Compound	System	Method	Remark	Result
layered hexagonal (held flat) AlN with Zn on 16.7% of the cation sites and Ge on 16.7% of the cation sites	stress-free, one quasi-random Al32Zn8Ge8N48 cell	DFT-PBEsol	not checked against measurements	a-axis lattice constant 3.312 Å; lattice parameter c 4.314 Å
bixbyite In$_{2}$O$_{3}$(111) with a bridging hydroxyl coverage of 3.4 OH/nm²	reaction O-SnBr3* + H2O → O-SnBr2(OH)* + HBr (co-reactant's ligand exchange; following O-H* + SnBr4 → O-SnBr3* + HBr; the grafted Sn is bonded to one O and one OH of the surface), A = 1.78 nm² per surface cell	rev-vdW-DF2//r²SCAN+rVV10	r2SCAN+rVV10 missed its lab check on barriers; a higher saddle may lie on the way; a lower path may exist; the barrier may be largely the molecule's release from another site	E$_{a}$ (relative to the adsorbed state) 1.43 eV; energy of the transition state above the separated reactants 0.49 eV; energy barrier of the reverse surface reaction, from adsorbed products 0.09 eV; overall energy barrier including desorption (largest rise from any state to a later one) 1.61 eV
reaction SiH$_{3}$N(CH$_{3}$)$_{2}$* → SiH$_{2}$N(CH$_{3}$)$_{2}$* + H* on Si-terminated tetragonal MoSi$_{2}$(112) precovered with 8.1 CO per nm²	in-plane cell area 1.24 nm²	RPBE//rev-vdW-DF2	the surface itself rearranges; the layer rearranges into a lower form than its reference; the layer has a lower arrangement that the search missed; counts from the reactant's rearranged layer; the top may be too high, as its layer is in a higher form than the reactant's; may include a further rebuilding of the surface; only an estimate, as no saddle converged; the reactant is unbound in this method, so this means little	forward activation barrier from the adsorbed reactant 1.03 eV
NbSi$_{2}$(10$\bar{1}$2) surface reaction Nb(CH$_{3}$)$_{3}$Cl$_{2}$* → Nb(CH$_{3}$)$_{3}$Cl* + Cl* (Si-terminated slab, 13.7 at./nm² of preadsorbed Si)	in-plane cell area 1.53 nm²	RPBE//rev-vdW-DF2	an adsorbed state may be short-lived; a ligand has nearly left the adsorbed molecule; the layer has a lower arrangement that the search missed; the barrier may be too high, as the path starts above the reactants' lowest state; the reactant is unbound in this method, so this means little	forward activation barrier from the adsorbed reactant 1.07 eV